compound	space group	theory	superconducting transition temperature for μ* = 0.10 [K]	superconducting transition temperature for μ* = 0.16 [K]
NaPt3B	P6/mmm	r2SCAN meta-GGA	0.00	0.00
yttrium vanadium germanide (YV6Ge6)	#191	r2SCAN meta-GGA	0.00	0.00
rhenium arsenide (Re3As7)	#229	r2SCAN meta-GGA	19	14
palladium silicide (Pd2Si)	#189	r2SCAN meta-GGA	0.18	0.00
Y4PSe2S	P2/m	r2SCAN meta-GGA	0.23	0.00
CoSbTe	#31	PBEsol + SOC	0.00	0.00
Y-Pt-In compound Y2Pt2In	#127	PBEsol + SOC	2.6	1.2
strontium palladium silicide (SrPdSi)	#198	r2SCAN meta-GGA	0.00	0.00
Sc3Ni6Al2	Im-3m	r2SCAN meta-GGA	0.00	0.00
TiTaC2	R-3m	PBEsol + SOC	3.8	1.0
Lu-Ni-Al compound LuNiAl	#189	r2SCAN meta-GGA	0.68	0.10
magnesium indium nitride (Mg4In2N)	#141	r2SCAN meta-GGA	0.00	0.00
InSb2Te4	#166	r2SCAN meta-GGA	7.4	5.5
lanthanum indium germanide (La3In4Ge)	#140	r2SCAN meta-GGA	3.6	1.9
KRh2As2	I4/mmm	r2SCAN meta-GGA	0.00	0.00
zirconium palladium nitride (Zr4Pd2N)	#227	r2SCAN meta-GGA	1.9	0.67